Q: What does BEEF-vdW give for gamma2′-AuCd (remark: doubtful: it relaxed to a cell whose proportions differ from the given one's by over 8%)?
A: The formation energy is -0.2 eV/atom.
When AuCd (phase not stated) is measured, the formation enthalpy is -9.28 kcal/mol (298.15 K).

Q: What does r²SCAN give for O8ScTaTi2 (I-4m2, tetragonal)?
A: The formation energy is -3.2 eV/atom.

Task: estimate the HSE result for BaAgGa (P4/nmm).
Answer: formation energy -0.3 eV/atom

Task: estimate the DFT-LDA result for LaSbO4 (Cmmm).
Answer: formation energy -2.5 eV/atom

Task: estimate the rSCAN result for Au8NiPt (P4/m, tetragonal) (remark: doubtful: it includes the strain energy of another functional's geometry).
Answer: formation energy 0.0 eV/atom

Task: estimate the GGA-PBEsol result for NiZnGa (Pmmm).
Answer: formation energy -0.3 eV/atom

Q: What does rVV10 give for ordered HfTa0.5Nb0.5S2Se2 (C2/m, monoclinic)?
A: The formation energy is -1.2 eV/atom.

Q: What does HSE give for ordered W0.5Mo0.5N (P3m1, trigonal)?
A: The formation energy is 0.0 eV/atom.

Task: estimate the MACE-MPA-0 (machine-learned potential) result for ordered SrIrZn1.5Cd0.5 (Pm, monoclinic).
Answer: formation energy -0.2 eV/atom

Task: estimate the r2SCAN-L result for GeSc3Se2 (Immm, orthorhombic).
Answer: formation energy -1.5 eV/atom

Q: What does rev-vdW-DF2 give for Cd3K6O (C2/m, monoclinic) (remark: doubtful: it includes the strain energy of another functional's geometry)?
A: The formation energy is -0.4 eV/atom.

Q: What does HSE give for InZn (Fd-3m, cubic) (remark: doubtful: it includes the strain energy of another functional's geometry)?
A: The formation energy is 0.2 eV/atom.

Task: estimate the r2SCAN+rVV10 result for CuIn4Ni (P4/mmm, tetragonal).
Answer: formation energy -0.1 eV/atom

Q: What does GGA-PBEsol give for Fe7Ga (Fm-3m, cubic) (remark: doubtful: the cell isn't fully relaxed)?
A: The formation energy is 0.0 eV/atom.

Q: What does rev-vdW-DF2 give for ordered Cs0.5Rb0.5MgCl3 (Fm-3m, cubic)?
A: The formation energy is -2.1 eV/atom.

Task: estimate the MACE-MPA-0 (machine-learned potential) result for Ag2GeHgSTe3 (Cm, monoclinic).
Answer: formation energy -0.2 eV/atom

Q: What does optB88-vdW give for ZnWS4 (P2/c)?
A: The formation energy is -0.6 eV/atom.

Q: What does RPA@r2SCAN give for N3NbTaTi (Amm2, orthorhombic) (remark: doubtful: it includes the strain energy of another functional's geometry)?
A: The formation energy is -1.3 eV/atom.

Q: What does optPBE-vdW give for TaRu2 (P63/mmc)?
A: The formation energy is -0.2 eV/atom.

Task: estimate the MACE-MPA-0 (machine-learned potential) result for AlS2Tl (I-4m2, tetragonal).
Answer: formation energy -0.8 eV/atom

Task: estimate the optPBE-vdW result for Cu2MgSr (R3m, rhombohedral).
Answer: formation energy -0.1 eV/atom

Task: estimate the MS-B86bl result for L21 AlPd2Zr.
Answer: formation energy -0.9 eV/atom

Q: What does SevenNet-l3i5+D3(BJ) (machine-learned potential) give for Cs2SrOsO6 (Fm-3m)?
A: The formation energy is -1.7 eV/atom.

Q: What does r2SCAN+rVV10+SOC give for CaPdZn (Imma)?
A: The formation energy is -0.6 eV/atom.